DFT results

As2SeS2 (101) surface [P2_1/c], a half-occupied layer of As2S2 termination above AsSeS / r²SCAN+rVV10 / surface formation energy: 0.4 J/m^2
BeSe (110) surface [P4_2/mnm], a half-occupied layer of Be2Se2 termination above Be / DFT (r2SCAN) / mean of the two principal surface stresses (tension positive): 0.5 N/m
1T-LiVS2 (01-11) surface, S termination above V / DFT (r2SCAN) / work function φ: 6.0 eV
Na2Zn2O3 [P43212], neutral Na vacancy, Na-rich / DFT (r2SCAN) / E_f: 3.4 eV